DFT results

crystal & system & functional & remark & impurity segregation energy with respect to a substitutional lattice site in bulk IrAl (negative if bound) [eV] \\
\hline
Σ5 (310)[001] symmetric tilt coincidence-site-lattice boundary in CsCl-type IrAl with Ru occupying the Ir site & substituting on the most compressed Ir site, one solute atom per 0.85 nm² & r²SCAN & not checked against measurements & 0.30 \\